{"compound": "ReW3S4Se4", "space_group": "R3m", "method": "rev-vdW-DF2", "remark": "doubtful: it includes the strain energy of another functional's geometry", "energy of mixing ΔE_mix (reference states: WSSe and ReSSe, both in space group R3m) [meV per atom]": 6.070}